DFT results

| crystal | symmetry | method | Sn-site bond length averaged over the 8 nearest neighbours [Å] |
|---|---|---|---|
| monoclinic SnTiTe6 | Pm | rVV10 | 3.319 |